r2SCAN predicts that CoNbGe [Pnma, No. 62] (+1.5% uniaxial strain along [001]) has an average volume per atom of 14.0 A^3/atom.

HISS predicts that NiCoTa [Cmcm, No. 63] has an average volume per atom of 12.5 A^3/atom.

r2SCAN predicts that SrPbSn2O6 [I-42m] has an average volume per atom of 13.4 A^3/atom.

PBEsol predicts that Ga6AsP5 [C222] (+1.6% uniaxial strain along [010]) has an average volume per atom of 20.6 A^3/atom.

OFR2 gives Ti2Sc2O7 [Fd-3m, No. 227] (at 16 GPa) an average volume per atom of 9.9 A^3/atom.

MS-B86bl predicts that SrPd2Si2 [P4/nmm] has an average volume per atom of 18.6 A^3/atom.

r2SCAN predicts that TlZr5 [Cmmm, No. 65] (+1.6% biaxial strain in the (010) plane) has an average volume per atom of 23.1 A^3/atom.

r2SCAN predicts that Sc6S [P-31m] has an average volume per atom of 23.8 A^3/atom.

Stillinger-Weber (force field) gives Hg3CdS2Te2 [R3m, No. 160] (-2% uniaxial strain along [1-100]) an average volume per atom of 28.9 A^3/atom.

r2SCAN gives Cd6BeS7 [R3m, No. 160] an average volume per atom of 23.9 A^3/atom.

PBEsol predicts that Ru3Cr [Pm-3m, No. 221] (+2.4% uniaxial strain along [001]) has an average volume per atom of 13.0 A^3/atom.

r²SCAN+SOC predicts that Lu3O [P6_3/mcm, No. 193] has an average volume per atom of 21.4 A^3/atom.